With DFT-LDA, we obtain for MoIrRu3Ni3 in P-4m2, #115 a density of states N(E) averaged over approximately E_F ± 0.2 eV of 1.125 states/eV per atom.